First-principles data

ZrO₂:Sc (Pca2₁, 6.25% cation-site substitution, 1.56% of O sites vacant for charge balance), (001) film at +2% biaxial strain, one quasi-random Zr30Sc2O63 cell | r2SCAN+rVV10 | average Born effective charge of Sc 3.94 e | average Born effective charge of Zr 5.34 e | average Born effective charge of O -2.67 e